DFT results

Co₁₅Ni₃Pb in P3̄ by DFT (r2SCAN) -> computed band gap 0.0 eV
SrCa2AlO4F in I4/mcm by hybrid DFT (HSE06) -> computed band gap 6.5 eV